PET-MAD-S 1.6 (machine-learned potential) gives K2LiAs (Cmcm) a shear modulus (Hill average) of 8.80 GPa, a Young's modulus (Hill average) of 22.77 GPa, a Poisson's ratio (Hill average) of 0.293, a longitudinal speed of sound in a polycrystal of 3.704 km/s, a transverse speed of sound in a polycrystal of 2.003 km/s and an elastic Debye temperature of 213.5 K.
MACE-MPA-0 (machine-learned potential) gives Ag₂ZnSnS₃Te (Cm, No. 8) a shear modulus (Hill average) of 13.44 GPa, a Young's modulus (Hill average) of 36.52 GPa, a Poisson's ratio (Hill average) of 0.358, a longitudinal speed of sound in a polycrystal of 3.473 km/s, a transverse speed of sound in a polycrystal of 1.631 km/s and an elastic Debye temperature of 185.4 K.
PET-OMat-S (machine-learned potential) gives Lu₅HfN₆ (C2/m, No. 12) a shear modulus (Hill average) of 150.5 GPa, a Young's modulus (Hill average) of 358.0 GPa, a Poisson's ratio (Hill average) of 0.190, a longitudinal speed of sound in a polycrystal of 5.695 km/s, a transverse speed of sound in a polycrystal of 3.525 km/s and an elastic Debye temperature of 492.2 K.
EAM (force field) gives PtCo₃Al (Imm2, No. 44) (remark: doubtful: it relaxed to a cell whose proportions differ from the given one's by over 8%) a shear modulus (Hill average) of 47.73 GPa, a Young's modulus (Hill average) of 130.5 GPa, a Poisson's ratio (Hill average) of 0.367, a longitudinal speed of sound in a polycrystal of 4.669 km/s, a transverse speed of sound in a polycrystal of 2.139 km/s and an elastic Debye temperature of 307.6 K.
MACE-MPA-0 (machine-learned potential) gives Rb₂Sb₂TeSe₃ (P1, No. 1) a shear modulus (Hill average) of 5.32 GPa, a Young's modulus (Hill average) of 13.84 GPa, a Poisson's ratio (Hill average) of 0.301, a longitudinal speed of sound in a polycrystal of 2.152 km/s, a transverse speed of sound in a polycrystal of 1.149 km/s and an elastic Debye temperature of 111.6 K.
SevenNet-l3i5 (machine-learned potential) gives Mg₃Zn₄Te₇ (Cm, No. 8) (on the lattice of Cd3Zn4Te7) a shear modulus (Hill average) of 16.39 GPa, a Young's modulus (Hill average) of 42.68 GPa, a Poisson's ratio (Hill average) of 0.302, a longitudinal speed of sound in a polycrystal of 3.582 km/s, a transverse speed of sound in a polycrystal of 1.909 km/s and an elastic Debye temperature of 199.2 K.
SevenNet-0 (machine-learned potential) gives In₄BPAs₄ (Imm2, No. 44) a shear modulus (Hill average) of 16.04 GPa, a Young's modulus (Hill average) of 43.60 GPa, a Poisson's ratio (Hill average) of 0.359, a Vickers hardness (empirical estimate) of 2.422 GPa, a longitudinal speed of sound in a polycrystal of 3.691 km/s and a transverse speed of sound in a polycrystal of 1.730 km/s.
MACE-MPA-0 (machine-learned potential) predicts that Sc4SnPTe2 (P2/m) has a shear modulus (Hill average) of 38.83 GPa, a Young's modulus (Hill average) of 97.10 GPa, a Poisson's ratio (Hill average) of 0.250, a longitudinal speed of sound in a polycrystal of 4.798 km/s, a transverse speed of sound in a polycrystal of 2.769 km/s and an elastic Debye temperature of 317.5 K.